r2SCAN run on orthorhombic CaAg5Zn2 intermetallic (space group Immm, no. 71) finished: DOS at the Fermi level = 0.33 per eV per atom
r2SCAN+rVV10 run on Y6As3TeSe2 (space group C2/m) finished: DOS at the Fermi level = 0.35 per eV per atom
r2SCAN run on monoclinic Zr2PdGe2 (zirconium palladium germanide) (space group C2/m, no. 12) finished: DOS at the Fermi level = 0.48 per eV per atom
r2SCAN run on monoclinic SrAu11Ge (strontium gold germanide) (space group C2/m, no. 12) finished: DOS at the Fermi level = 0.28 per eV per atom
r2SCAN run on orthorhombic CaLaCu4 intermetallic (space group Immm, no. 71) finished: DOS at the Fermi level = 0.60 per eV per atom
r2SCAN run on tetragonal Y2Ru5SiB2 (space group P4/mbm, no. 127) finished: DOS at the Fermi level = 0.71 per eV per atom
r2SCAN run on monoclinic Cu3TeS2 (space group C2/m, no. 12) finished: DOS at the Fermi level = 0.53 per eV per atom
r2SCAN run on tetragonal Ti4MnBe3 intermetallic (space group P4/mmm, no. 123) finished: DOS at the Fermi level = 0.38 per eV per atom